Computed values

Task: estimate the r2SCAN+rVV10 result for Pu3NpK3S8 [R-3m, #166].
Answer: electrons per atom (filled shells, Pu 5f) 5.3, band centre from the valence band top (filled shells, Pu 5f) -0.71 eV, electrons per atom (filled shells, S 3p) 4.6 and band centre from the valence band top (filled shells, S 3p) -2.85 eV

Q: What does r2SCAN+rVV10 give for BiNa2Cl6 [C2/m, #12]?
A: The electrons per atom (filled shells, Bi 6s) is 1.8, the band centre from the valence band top (filled shells, Bi 6s) is -9.84 eV, the electrons per atom (filled shells, Bi 6p) is 1.9, the electrons per atom (filled shells, Cl 3p) is 5.5 and the band centre from the valence band top (filled shells, Cl 3p) is -1.78 eV.

Q: What does r2SCAN+rVV10 give for C12H7CeN2O7 [Cc, #9]?
A: The electrons per atom (filled shells, O 2p) is 4.6, the band centre from the valence band top (filled shells, O 2p) is -5.96 eV, the electrons per atom (filled shells, N 2p) is 3.3, the band centre from the valence band top (filled shells, N 2p) is -6.08 eV, the electrons per atom (filled shells, H 1s) is 0.5 and the band centre from the valence band top (filled shells, H 1s) is -8.35 eV.

Task: estimate the r2SCAN+U+rVV10 result for Co3K6Cl14 [P1, #1].
Answer: electrons per atom (filled shells, K 3p) 6.0, band centre from the valence band top (filled shells, K 3p) -11.58 eV, electrons per atom (filled shells, Co 3d) 7.0, band centre from the valence band top (filled shells, Co 3d) -4.16 eV, electrons per atom (filled shells, Cl 3p) 5.6 and band centre from the valence band top (filled shells, Cl 3p) -1.77 eV

Q: What does r2SCAN+U give for CuBiF6 [Fm-3m, #225]?
A: The electrons per atom (filled shells, F 2p) is 5.6 and the band centre from the valence band top (filled shells, F 2p) is -3.05 eV.

Task: estimate the r2SCAN result for NpPa2Na3N6 [C2/m, #12].
Answer: electrons per atom (filled shells, Np 5f) 3.7, band centre from the valence band top (filled shells, Np 5f) -1.29 eV, electrons per atom (filled shells, N 2p) 3.9 and band centre from the valence band top (filled shells, N 2p) -2.53 eV

Task: estimate the r2SCAN+U result for W4BiO12 [Fmmm, #69].
Answer: electrons per atom (filled shells, Bi 6s) 1.8, band centre from the Fermi level (filled shells, Bi 6s) -10.44 eV, electrons per atom (filled shells, Bi 6p) 1.1, band centre from the Fermi level (filled shells, Bi 6p) -6.57 eV, electrons per atom (filled shells, W 5d) 3.2 and band centre from the Fermi level (filled shells, W 5d) -5.97 eV

Q: What does r2SCAN+U give for CoAgK2F6 [C2/m, #12]?
A: The electrons per atom (filled shells, F 2p) is 5.7 and the band centre from the valence band top (filled shells, F 2p) is -3.93 eV.

Q: What does r2SCAN+U give for Fe3As2O16 [P-1, #2]?
A: The electrons per atom (filled shells, Fe 3d) is 5.7, the band centre from the valence band top (filled shells, Fe 3d) is -5.86 eV, the electrons per atom (filled shells, As 4s) is 0.5, the band centre from the valence band top (filled shells, As 4s) is -9.56 eV, the electrons per atom (filled shells, As 4p) is 1.2 and the band centre from the valence band top (filled shells, As 4p) is -5.56 eV.

Q: What does r2SCAN give for Sn2Sr5As [I4/mcm, #140]?
A: The electrons per atom (filled shells, Sn 5s) is 1.6, the band centre from the valence band top (filled shells, Sn 5s) is -6.80 eV, the electrons per atom (filled shells, Sn 5p) is 4.1, the band centre from the valence band top (filled shells, Sn 5p) is -1.33 eV, the electrons per atom (filled shells, As 4s) is 1.9 and the band centre from the valence band top (filled shells, As 4s) is -9.87 eV.

Q: What does r2SCAN give for UCoRbS3 [Cmcm, #63]?
A: The electrons per atom (filled shells, Rb 4p) is 6.0, the band centre from the Fermi level (filled shells, Rb 4p) is -11.92 eV, the electrons per atom (filled shells, Co 3d) is 7.6, the band centre from the Fermi level (filled shells, Co 3d) is -2.52 eV, the electrons per atom (filled shells, U 6d) is 2.5 and the electrons per atom (filled shells, U 5f) is 3.0.

Task: estimate the r2SCAN+rVV10 result for NpRb2S2Cl2 [I4/mmm, #139].
Answer: electrons per atom (filled shells, Rb 4p) 6.0, band centre from the valence band top (filled shells, Rb 4p) -10.47 eV, electrons per atom (filled shells, Np 6d) 2.4, electrons per atom (filled shells, Np 5f) 3.9, band centre from the valence band top (filled shells, Np 5f) -0.87 eV and electrons per atom (filled shells, S 3p) 4.6

Task: estimate the r2SCAN result for Cu2YCeSi2 [P-3m1, #164].
Answer: electrons per atom (filled shells, Cu 3d) 9.7, band centre from the Fermi level (filled shells, Cu 3d) -3.50 eV, electrons per atom (filled shells, Si 3p) 3.3 and band centre from the Fermi level (filled shells, Si 3p) -2.39 eV

Q: What does r2SCAN give for BiSn2Sr5 [I4/mcm, #140]?
A: The electrons per atom (filled shells, Sn 5s) is 1.7, the band centre from the valence band top (filled shells, Sn 5s) is -6.94 eV, the electrons per atom (filled shells, Sn 5p) is 4.1, the band centre from the valence band top (filled shells, Sn 5p) is -1.46 eV, the electrons per atom (filled shells, Bi 6s) is 1.9 and the band centre from the valence band top (filled shells, Bi 6s) is -10.52 eV.

Task: estimate the r2SCAN result for LiCeZr2N4 [Cmcm].
Answer: electrons per atom (filled shells, Ce 5d) 1.5, band centre from the Fermi level (filled shells, Ce 5d) -3.77 eV, electrons per atom (filled shells, Ce 4f) 1.1, band centre from the Fermi level (filled shells, Ce 4f) -0.88 eV, electrons per atom (filled shells, Zr 4d) 2.1 and band centre from the Fermi level (filled shells, Zr 4d) -4.06 eV

Task: estimate the r2SCAN result for CoBa2N2 [I4/mmm, #139].
Answer: electrons per atom (filled shells, Ba 5p) 6.0, band centre from the valence band top (filled shells, Ba 5p) -12.32 eV, electrons per atom (filled shells, Co 3d) 7.3, band centre from the valence band top (filled shells, Co 3d) -2.78 eV, electrons per atom (filled shells, N 2p) 4.6 and band centre from the valence band top (filled shells, N 2p) -1.52 eV